Calculated properties

According to transition-state theory on ωB97M-V//r²SCAN+rVV10, HfCl4 adsorbed on a full inhibitor layer of ethanol (bound by EtOH + OH* → C2H5O* + H2O; 5.9 per nm²) on a-HfO2 slab with 6.7 surface OH per nm² (surface cell area 1.19 nm², p = 10 Pa) (remark: not checked against measurements; one patch of a glass that a learned potential made; with estimated vibrations) has a lg θeq for molecular adsorption at 250 °C, with no reactions considered of -7.3. At the transition-state theory on rev-vdW-DF2//r²SCAN+rVV10 level, MoO2Cl2 adsorbed on a full inhibitor layer of butanethiol (bound by BuSH → C4H9S* + ½ H2; 5.7 per nm²) on bare Ru(0001) slab (surface cell area 1.57 nm², p = 10 Pa) (remark: not checked against measurements; it binds more strongly between the inhibitors; rates may be too high at low temperature; with estimated vibrations) shows a lg θeq for molecular adsorption at 400 °C, with no reactions considered of -9.1.